r2SCAN predicts that Sr2Pd3GeSb4 (space group P-4m2) has a mean energy of the filled antimony 5s states measured from the Fermi level of -9.70 eV, an antimony 5p occupation number per atom of 3.7 and a mean energy of the filled antimony 5p states measured from the Fermi level of -3.39 eV.

r²SCAN+rVV10 predicts that La6Si2AsTe3 (space group C2/m) has a mean energy of the filled tellurium 5p states measured from the Fermi level of -3.38 eV.